Calculated properties

When AlGaAs2 (001) covered by Tb is calculated with r2SCAN with HSE06 band edges (remark: this method failed a lab check: a barrier's change between two contacts on one III–V crystal; this method failed a lab check: a barrier's change between two nitrides or other such compounds on Si or Ge; 4f levels left out), the electron Schottky barrier is 0.364 eV and the hole Schottky barrier is 1.37 eV. We ran r2SCAN+rVV10 with HSE06 band edges on Fm-3m Co2FeAl(110) on F-43m ZnS(110) (remark: this method failed a lab check: a barrier's change between two metals on one substrate) and found that its electron Schottky barrier is 1.39 eV and its hole Schottky barrier is 2.01 eV. We ran r2SCAN+rVV10 with HSE06 band edges on the rutile RuO2 (100)/orthorhombic AlTaO4 (010) interface (remark: this method failed a lab check: a barrier's change between two metals on one substrate) and found that its electron Schottky barrier is 3.06 eV and its hole Schottky barrier is 1.93 eV. We ran r2SCAN+rVV10 with HSE06 band edges on the cubic Co2MnSi (110)/orthorhombic SrSnO3 (001) interface (remark: this method failed a lab check: a barrier's change between two metals on one substrate) and found that its electron Schottky barrier is -0.0944 eV and its hole Schottky barrier is 3.67 eV. When the rutile IrO2 (100)/monoclinic Ga2O3 (100) interface is calculated with r2SCAN+rVV10 with HSE06 band edges (remark: this method failed a lab check: a barrier's change between two metals on one substrate), the electron Schottky barrier is 1.15 eV and the hole Schottky barrier is 3.02 eV. We ran r2SCAN with HSE06 band edges on AlAs (110) covered by Cu (remark: this method failed a lab check: a barrier's change between two contacts on one III–V crystal; this method failed a lab check: a barrier's change between two nitrides or other such compounds on Si or Ge) and found that its electron Schottky barrier is 0.778 eV and its hole Schottky barrier is 1.21 eV. We ran r2SCAN with HSE06 band edges on BP (110) covered by Al (remark: this method failed a lab check: a barrier's change between two contacts on one III–V crystal; this method failed a lab check: a barrier's change between two nitrides or other such compounds on Si or Ge) and found that its electron Schottky barrier is 1.50 eV and its hole Schottky barrier is 0.445 eV. We ran r2SCAN+rVV10 with HSE06 band edges on the rhombohedral Ni3C (01-12)/orthorhombic AlGaN2 (010) [wurtzite (10-10)] interface (remark: this method failed a lab check: a barrier's change between two metals on one substrate) and found that its electron Schottky barrier is 2.08 eV and its hole Schottky barrier is 2.31 eV. We ran r2SCAN+rVV10 with HSE06 band edges on a Ta (110) coating on TiO2 (101) (anatase structure) and found that its electron Schottky barrier is 0.00278 eV. We ran r2SCAN+rVV10 with HSE06 band edges on the tetragonal V3B2 (110)/orthorhombic InOF (101) interface (remark: this method failed a lab check: a barrier's change between two metals on one substrate) and found that its electron Schottky barrier is -0.541 eV and its hole Schottky barrier is 3.68 eV. We ran r2SCAN+rVV10 with HSE06 band edges on the fcc Al (110)/orthorhombic InPO4 (112) interface (remark: this method failed a lab check: a barrier's change between two metals on one substrate) and found that its electron Schottky barrier is 0.394 eV and its hole Schottky barrier is 4.13 eV. We ran r2SCAN+rVV10 with HSE06 band edges on the cubic Ir (100)/orthorhombic PbZrO3 (001) interface (remark: this method failed a lab check: a barrier's change between two metals on one substrate) and found that its electron Schottky barrier is 1.77 eV and its hole Schottky barrier is 1.77 eV. We ran r2SCAN+rVV10 with HSE06 band edges on the AuCu3-type TmIn3 (110)/monoclinic As2Te3 (001) interface (remark: this method failed a lab check: a barrier's change between two metals on one substrate; 4f levels left out) and found that its electron Schottky barrier is 0.186 eV and its hole Schottky barrier is 0.479 eV. We ran r2SCAN+rVV10 with HSE06 band edges on the tetragonal Y2BiO2 (001)/cubic ZnS (100) interface (remark: this method failed a lab check: a barrier's change between two metals on one substrate) and found that its electron Schottky barrier is 1.22 eV and its hole Schottky barrier is 2.19 eV. We ran r2SCAN with hybrid band edges on amorphous Sr2Y2O5 on top of 4H-SiC (remark: a learned potential made the glass; this method failed a lab check: barrier for electrons) and found that its conduction band discontinuity (Sr2Y2O5 minus 4H-SiC) is -0.143 eV. When AlSb (001) covered by Y is calculated with r2SCAN with HSE06 band edges (remark: this method failed a lab check: a barrier's change between two contacts on one III–V crystal; this method failed a lab check: a barrier's change between two nitrides or other such compounds on Si or Ge), the electron Schottky barrier is 0.565 eV and the hole Schottky barrier is 1.01 eV.